DFT results

Q: What does r²SCAN+rVV10 give for Cd3Si2As2Te4 [I-42d, No. 122]?
A: The ΔEf is -0.27 eV atom⁻¹.

Task: estimate the r²SCAN+U result for Co3Mn7O11 [Pm, No. 6].
Answer: ΔEf -1.72 eV atom⁻¹

Q: What does r²SCAN+rVV10 give for Sc3S4 [C2/m, No. 12]?
A: The ΔEf is -2.24 eV atom⁻¹.

Task: estimate the DFT-HSE06 result for silicon diphosphide (SiP2) [Pnma, No. 62].
Answer: ΔEf -0.12 eV atom⁻¹

Q: What does DFT-r2SCAN give for PbP [Fm-3m, No. 225]?
A: The ΔEf is 0.13 eV atom⁻¹.

Task: estimate the DFT-r2SCAN result for CuAl4BSe8 [F-43m, No. 216].
Answer: ΔEf -0.64 eV atom⁻¹

Q: What does DFT-PBEsol give for B1 yttrium monotelluride?
A: The ΔEf is -1.38 eV atom⁻¹.

Q: What does HSEsol give for Al2Ti2GeO9 [C2/c, No. 15]?
A: The ΔEf is -2.93 eV atom⁻¹.

Q: What does r²SCAN+rVV10 give for LiY3MgAs4 [R3m, No. 160]?
A: The ΔEf is -1.49 eV atom⁻¹.

Task: estimate the DFT-r2SCAN result for SnSiO4 [I4_1/amd, No. 141].
Answer: ΔEf -2.30 eV atom⁻¹

Q: What does r²SCAN+rVV10 give for Mg2PbAs2 [Pnma]?
A: The ΔEf is -0.48 eV atom⁻¹.

Q: What does r²SCAN+rVV10 give for La3Th2As5 [I4/mmm]?
A: The ΔEf is -1.76 eV atom⁻¹.

Q: What does DFT-r2SCAN give for Hf2ZrB4N [R-3m, No. 166]?
A: The ΔEf is -1.25 eV atom⁻¹.

Task: estimate the DFT-r2SCAN result for Na2ZnB6 [P4/mmm, No. 123].
Answer: ΔEf -0.05 eV atom⁻¹

Q: What does r²SCAN+rVV10 give for Li2Ir [P6/mmm]?
A: The ΔEf is -0.16 eV atom⁻¹.

Task: estimate the DFT-HSE06 result for Ba3CdTi4O12 [Im-3m, No. 229].
Answer: ΔEf -2.95 eV atom⁻¹